Simulation summary

compound & case & functional & remark & quadrupole coupling C_Q of ⁷¹Ga [MHz] & field-gradient asymmetry η \\
\hline
InGaZnO$_4$ with an amorphous structure & Ga atom (bonded to 4 O; 2.66 Å from the defect) at an O vacancy holding one H (charge -1; as H on metal; the missing O was bonded to 3 In and 1 Zn; nearest metals Zn at 1.7 Å, In at 2.0 Å, In at 2.3 Å, In at 2.3 Å and Zn at 3.0 Å) & r²SCAN & such values missed their lab check; a learned potential made the glass; it may ionize in a larger cell; metals trap two of the electrons, and in HSE06 such forms are almost never as stable as charge +1 & -18.0 & 0.55 \\